Simulation summary

When the neutral V_La defect (next to 6 Ni and 12 Pt) in LaPt4Ni in P-31m (36-atom simulation cell) is calculated with r²SCAN+SOC, the density of states within about 0.4 eV of the Fermi energy is 0.777 states/eV per atom.

We ran r2SCAN meta-GGA on the (110) facet of Ga2GeS in I-42d (d_slab = 15.8 Å) and found that its specific surface energy is 0.7 J m-2.

When the neutral He_i defect in IrPt3Sb8 in R-3 (24-atom supercell, referenced to the pure elements) is calculated with r²SCAN+SOC (remark: doubtful: it includes the strain energy of another functional's geometry), the ΔEf is 2.1 eV.

When Ir3Rh5Co8 in P3m1 is calculated with GGA-PBEsol, the density of states within about 0.4 eV of the Fermi energy is 1.184 states/eV per atom, the DOS spin polarization near EF is -21.07 % and the largest local spin magnetic moment μ_spin is 1.813 Bohr magnetons.

When the (10-10) facet of V3Mo3Si2 in R32 (d_slab = 9.7 Å) is calculated with r²SCAN+D3(BJ), the work function Φ is 4.2 eV.

We ran HISS on hexagonal Ti3Sn and found that its density of states within about 0.2 eV of the Fermi energy is 0.773 states/eV per atom.

When the (11-20) surface of Sr2YSbO6 in R-3 (8.8 Å film) is calculated with HLE16, the computed Eg (direct) is 2.685 eV.

We ran HSE06 hybrid DFT on Ta3VPt4 in Fmm2 and found that its computed VBM–CBM gap is 0.0 eV.